{"formula": "monoclinic Cd3PbSn2S6", "sg": "#6", "xc": "DFT-PBEsol", "Hill-averaged shear modulus GH [GPa]": 22.74, "polycrystalline Young's modulus (Hill) [GPa]": 59.87, "highest Γ-point phonon frequency of the simulation cell [cm-1]": 261.2, "Voigt-Reuss-Hill Poisson ratio ν_VRH": 0.316, "aggregate compressional wave velocity VP [km s⁻¹]": 3.719, "speed of sound (shear waves, polycrystal) [km s⁻¹]": 1.928}
{"formula": "orthorhombic In3PAs2", "sg": "#44", "xc": "GFN1-xTB (tight binding)", "Hill-averaged shear modulus GH [GPa]": 17.27, "polycrystalline Young's modulus (Hill) [GPa]": 47.10, "Voigt-Reuss-Hill Poisson ratio ν_VRH": 0.363, "empirical Vickers hardness estimate [GPa]": 2.608, "aggregate compressional wave velocity VP [km s⁻¹]": 3.905, "speed of sound (shear waves, polycrystal) [km s⁻¹]": 1.808}